1. Ge2BiGaTe5 (P3m1), P3m1 order with 40% unlike pairs: rev-vdW-DF2 unit-cell parameter a 4.200 Å, cell length c 17.20 Å, density ρ 6.712 g/cm^3, ⟨d_NN⟩ 2.910 Å
2. ordered Cd0.5Zn0.5S (#156), (0001)-plane biaxial strain: +3%: GGA-PBE unit-cell parameter a 4.129 Å, cell length c 12.99 Å, density ρ 4.190 g/cm^3, ⟨d_NN⟩ 2.445 Å, shortest S–X distance (X in the first shell) 2.355 Å, distance from sulfur to the furthest atom in its first coordination sphere 2.567 Å
3. BaGeO2S (#123): GGA-PBE (remark: doubtful) electronic DOS in a window of about ±0.2 eV centered on the Fermi energy 0.235 states/eV per atom
4. Ni4Cd3Si3 (#6), (100)-plane biaxial strain: +2.4%: GGA-PBEsol electronic DOS in a window of about ±0.2 eV centered on the Fermi energy 0.292 states/eV per atom, average in-plane stress (σ_xx + σ_yy)/2 (tensile > 0) 5.605 GPa
5. Na2Ba6TaBiO12 (R-3): MACE-MPA-0+D3(BJ) (machine-learned potential) V/N 17.1 Å³ per atom
6. Na2LiAsO4 (#187), at the lattice parameters of Na2LiSbO4: GGA-PBE ⟨d_NN⟩ 2.026 Å, avg. NN distance at the As site (5 neighbors) 1.943 Å
7. LaScTiBiO6 (Pm), at 4 GPa: MACE-MPA-0 (machine-learned potential) V/N 14.2 Å³ per atom
8. NaAuC2N2 (#148), (0001)-plane biaxial strain: +1%: r²SCAN calculated E_g^dir 1.868 eV
9. Ru4GeSi3 (R3): GGA-PBEsol unit-cell parameter a 6.657 Å, cell length c 8.254 Å, density ρ 8.824 g/cm^3, ⟨d_NN⟩ 2.397 Å, shortest Ge–X distance (X in the first shell) 2.424 Å, distance from germanium to the furthest atom in its first coordination sphere 2.946 Å
10. HfZrO4 (Pmmn), -0.8% biaxial strain in the (001) plane: GLLB-SC calculated E_g^dir 7.397 eV
11. SnC (P3m1): optB88-vdW formation energy per atom 1.19 eV/atom
12. SbSeS (#12): PET-OMat-S+D3(BJ) (machine-learned potential) bulk modulus K 36 GPa